First-principles data

orthorhombic CoMnSi by r2SCAN+DMFT at 600 K with a fixed double counting -> relative change in resistivity for a tenfold reduction in the assumed scattering rate 1 %, DMFT-calculated S²/ρ in the PM phase at 600 K 1.0 μW/(cm K²), κel (DMFT, PM phase, T = 600 K) 7.0 W/(m·K)